Computed values

Task: estimate the r2SCAN meta-GGA result for an O atom (bonded to 1 Ga and 3 Zn; 2.88 Å from the defect) at an O vacancy holding one H (charge +1; as H on metal; the missing O was bonded to 1 Ga and 2 Zn; nearest metals Ga at 1.8 Å, Zn at 1.9 Å, Zn at 2.3 Å, Zn at 2.6 Å and Ga at 3.3 Å) in amorphous oxide with a metal composition of In:Ga:Zn = 1:3:6 (remark: such values missed their lab check; a learned potential made the glass).
Answer: ¹⁷O NMR quadrupolar coupling parameter C_Q -2.23 MHz and electric-field-gradient (EFG) asymmetry η 0.75

Task: estimate the r2SCAN meta-GGA result for an O atom (neighbours Ga at 1.81 Å (which has 4 O), Ga at 1.83 Å (4 O), In at 2.26 Å (3 O); 2.77 Å from the defect) at an O vacancy holding one H (charge -1; as H on metal; the missing O was bonded to 4 In; nearest metals In at 1.9 Å, In at 2.0 Å, In at 2.5 Å, In at 2.7 Å and Ga at 3.6 Å) in low-density a-InGaZnO4 model with ρ = 5.53 g·cm⁻³ (remark: such values missed their lab check; a learned potential made the glass; metals trap two of the electrons, and in HSE06 such forms are almost never as stable as charge +1; includes a lasting rearrangement of the glass).
Answer: ¹⁷O NMR quadrupolar coupling parameter C_Q 5.73 MHz and electric-field-gradient (EFG) asymmetry η 0.42

Task: estimate the HSE06 on r2SCAN geometries result for an O atom (bonded to 3 In and 1 Zn; 3.19 Å from the defect) at an O vacancy (charge +2; the missing O was bonded to 3 In and 1 Zn; nearest metals Zn at 2.1 Å, In at 2.4 Å, In at 2.6 Å, In at 2.7 Å and Zn at 2.8 Å) in In-Zn-O in the amorphous phase (In:Zn at. ratio 1:1) (remark: such values missed their lab check; a learned potential made the glass).
Answer: ¹⁷O NMR quadrupolar coupling parameter C_Q -2.79 MHz

Q: What does r2SCAN meta-GGA give for an O atom (bonded to 3 In and 1 Zn; 3.72 Å from the defect) at interstitial H (charge +1; as a hydroxyl; nearest metals Ga at 2.4 Å, In at 2.6 Å, In at 2.9 Å, In at 3.1 Å and In at 3.3 Å) in amorphous oxide with a metal composition of In:Ga:Zn = 10:1:1 (remark: such values missed their lab check; a learned potential made the glass; includes a lasting rearrangement of the glass)?
A: The ¹⁷O NMR quadrupolar coupling parameter C_Q is 1.63 MHz and the electric-field-gradient (EFG) asymmetry η is 0.67.

Task: estimate the HSE06 on r2SCAN geometries result for an O atom (bonded to 4 In at 2.09 to 2.33 Å) in In-Ga-O in the amorphous phase (In:Ga at. ratio 3:1) (sample 2, generated by quenching, no defect introduced) (remark: such values missed their lab check; a learned potential made the glass).
Answer: ¹⁷O NMR quadrupolar coupling parameter C_Q 3.66 MHz

Q: What does HSE06 on r2SCAN geometries give for an O atom (bonded to 2 In and 2 Zn at 2.03 to 2.26 Å) in amorphous oxide with a metal composition of In:Ga:Zn = 4:2:3 (sample 4, generated by quenching, no defect introduced) (remark: such values missed their lab check; a learned potential made the glass)?
A: The ¹⁷O NMR quadrupolar coupling parameter C_Q is 2.63 MHz.

Q: What does HSE06 on r2SCAN geometries give for an O atom (bonded to 1 In, 2 Ga and 1 Zn at 1.86 to 2.33 Å) in amorphous In-Ga-Zn oxide (In:Ga:Zn = 1:4:1) (defect-free, quenched sample 1) (remark: such values missed their lab check; a learned potential made the glass)?
A: The ¹⁷O NMR quadrupolar coupling parameter C_Q is -3.49 MHz.

Task: estimate the HSE06 on r2SCAN geometries result for an O atom (bonded to 2 In, 1 Ga and 1 Zn; 2.86 Å from the defect) at an O vacancy (charge +2; the missing O was bonded to 3 In and 1 Zn; nearest metals In at 2.4 Å, In at 2.4 Å, In at 2.4 Å, Zn at 2.9 Å and In at 3.2 Å) in amorphous In-Ga-Zn oxide (In:Ga:Zn = 3:1:2) (remark: such values missed their lab check; a learned potential made the glass).
Answer: ¹⁷O NMR quadrupolar coupling parameter C_Q -4.07 MHz